DFT results

Formula  Case  Method  Remark  Result
bond scission of adsorbed CF₂O that gives CFO* and F* on ruthenium (0001)  -  rev-vdW-DF2  this method missed its lab check  activation barrier from the adsorbed reactant 0.07 eV; energy of the transition state relative to the gas-phase reactant -0.81 eV
N₂H₄* dissociation to NH₂NH* + H* on Br/Mo(110) with 6.2 Br atoms/nm²  1.12 nm² cell  r2SCAN+rVV10//rev-vdW-DF2  the same calculation in rev-vdW-DF2 missed its lab check on clean surfaces' barriers  activation barrier from the adsorbed reactant 0.79 eV; reverse activation barrier from the separately adsorbed products 1.88 eV; energy of the transition state less that on the clean surface, both relative to the gas 0.44 eV